Computed values

1. Mg₂Zn₅Te₇ (space group R3m, No. 160): PBEsol ΔEf -0.5 eV atom⁻¹
2. Cu₂GaAl (space group C2/m, No. 12): HSE06 ΔEf -0.1 eV atom⁻¹
3. 6H-zinc sulfide: PET-OMAD-S (machine-learned potential) ΔEf -0.8 eV atom⁻¹ [lab value: ZnS (sphalerite, F-43m): formation enthalpy = -205.98 kJ/mol, or -1.0674 eV/atom (298.15 K)]
4. Cs₂KRbO₄Cl₂ (space group Cm, No. 8): BEEF-vdW ΔEf -1.4 eV atom⁻¹
5. Ca8Cd3Ag (space group P422): PET-MAD-S 1.6 (machine-learned potential) ΔEf -0.2 eV atom⁻¹
6. Nb₂W₂TiC₅ (space group P3m1, No. 156): OFR2 ΔEf -0.3 eV atom⁻¹
7. L21 MnPd₂In: rVV10 ΔEf -0.3 eV atom⁻¹
8. MgHfO₃ (magnesium hafnate) (space group R3̄, No. 148): PBEsol (remark: doubtful: two programs disagree under PBEsol) ΔEf -3.2 eV atom⁻¹
9. In₂AlP₂As (space group P3̄m1, No. 164): PBEsol ΔEf -0.1 eV atom⁻¹
10. V₃Mo₂ (space group I4/mmm, No. 139): LDA (remark: doubtful: it includes the strain energy of another functional's geometry) ΔEf -0.1 eV atom⁻¹
11. Ba₂LiCu (space group P4/mmm, No. 123): HSE06 (remark: doubtful: it includes the strain energy of another functional's geometry) ΔEf 0.0 eV atom⁻¹
12. In3BP3As (space group Cm): MACE-MPA-0 (machine-learned potential) ΔEf 0.0 eV atom⁻¹